Calculated properties

MgY₂Se₃ (I4/mmm) | HSE12s | electronic DOS in a window of about ±0.2 eV centered on the Fermi energy 0.269 states/eV per atom
φ-AgIn₂, substitutional sodium on the indium site (Na_In), 1 of 16 replaced | DFT (LDA) | electronic DOS in a window of about ±0.4 eV centered on the Fermi energy 0.389 states/eV per atom
Cd₄HgSeTe₄ (Cm) | hybrid DFT (HSE06) | formation enthalpy -0.56 eV per atom
SnSiGe₂ (Pmc2₁), substitutional niobium on the tin site (Nb_Sn) (site 2 of 2), 1 of 8 replaced | hybrid DFT (HSE06) (remark: doubtful: it includes the strain energy of another functional's geometry) | substitutional energy 2.29 eV
potassium niobate (Pm), substitutional hafnium on the potassium site (Hf_K), 1 of 6 replaced | SevenNet-0 (machine-learned potential) | substitutional energy -0.63 eV
YRh2Zn4 (P42/mnm) | hybrid DFT (HSE06) | electronic DOS in a window of about ±0.4 eV centered on the Fermi energy 0.350 states/eV per atom
Ba2Zn4Ga3Ge (C222), neutral Ge-on-Ga antisite (5-fold site), 30-atom cell | DFT (r2SCAN) | mean radial displacement of the defect's first coordination shell (positive outward) -0.020 Å | largest displacement magnitude among host-lattice atoms 0.052 Å
Ti₄Co₇Ge₆ (Im-3m), substitutional antimony on the germanium site (Sb_Ge), 16.7% Sb-doped | WC | electronic DOS in a window of about ±0.4 eV centered on the Fermi energy 0.882 states/eV per atom